Computed values

Mn5Si3-type Zr5Si3(10-10) slab / r2SCAN+rVV10 / surface energy: 2.4 J/m2
rock-salt europium monoxide(100) slab / r2SCAN+rVV10 / surface energy: 0.8 J/m2
ScRuP [Pnma], (112) surface / r²SCAN / surface energy: 1.7 J/m2
Sc3CuAl3Ge2 [P-62m], (20-21) surface / r²SCAN / surface energy: 1.4 J/m2
V3Si2O8(111) slab [Cmce] / r2SCAN+rVV10 / surface energy: 1.9 J/m2
Cd2GeO4 [Pnma], (210) surface / r²SCAN / surface energy: 0.6 J/m2
Ti5NbIr6(121) slab [Immm] / r²SCAN / surface energy: 2.6 J/m2
SrLa7Cu4Sn4O24 [Pm], (011) surface / r²SCAN / surface energy: 1.1 J/m2
Ti3AlN(010) slab [Cmcm] / r²SCAN / surface energy: 2.4 J/m2
CuAuInAlSe4(101) slab [I-4] / r2SCAN+rVV10 / surface energy: 0.4 J/m2
HfMoTc(103) slab [Imma] / r²SCAN / surface energy: 2.8 J/m2
Cu3Au4Al [I4/mmm], (114) surface / r²SCAN / surface energy: 1.1 J/m2
Rb2Zn3F8 [R-3m], (11-20) surface / r2SCAN+rVV10 (remark: perhaps lowered by a distortion) / surface energy: 0.5 J/m2
AgSe2(100) slab [Pa-3] / r2SCAN+rVV10 / surface energy: 0.4 J/m2
Co20Al3B6(111) slab [Fm-3m] / r²SCAN / surface energy: 2.3 J/m2
bytízite (Cu3SbSe3), (230) surface / r²SCAN / surface energy: 0.3 J/m2
MnFe4SiB2 [I4/mcm], (102) surface / r²SCAN / surface energy: 2.4 J/m2
Cs4K2Au(001) slab [I4/mmm] / r²SCAN / surface energy: 0.1 J/m2
ZrSn2(111) slab [Fddd] / r²SCAN / surface energy: 1.1 J/m2
Zn15PdO16(11-1) slab [P1] / r²SCAN / surface energy: 1.1 J/m2
Ca3EuO4(001) slab [P4/mmm] / r2SCAN+rVV10 / surface energy: 0.8 J/m2
alpha-sodium monouranate(210) slab / r²SCAN / surface energy: 0.6 J/m2
ordered Bi2Se1.5S1.5(001) slab [Pmc2_1] / r2SCAN+D4 / surface energy: 0.2 J/m2
BaCu2GeS4(10-11) slab [P3_121] / r2SCAN+rVV10 (remark: may be polar) / surface energy: 0.7 J/m2
AuScO2 [P63/mmc], (20-21) surface / r2SCAN+U+rVV10 (remark: may be polar) / surface energy: 1.3 J/m2
NaInS2(10-17) slab [R-3m] / r2SCAN+rVV10 / surface energy: 0.6 J/m2
PN9S(021) slab [P2_1/c] / r2SCAN+rVV10 / surface energy: 0.1 J/m2
Hf2CuAl3(11-23) slab [R-3m] / r²SCAN / surface energy: 2.0 J/m2
CoRu3(20-21) slab [P6_3/mmc] / r²SCAN / surface energy: 2.9 J/m2
Hf3ZnN [Cmcm], (010) surface / r²SCAN / surface energy: 2.2 J/m2
Ca7ZnV8O16(12-1) slab [C2/m] / r²SCAN (remark: may be polar) / surface energy: 1.0 J/m2
ordered CdTe0.75Se0.25(110) slab [P-43m] / r2SCAN+rVV10 / surface energy: 0.4 J/m2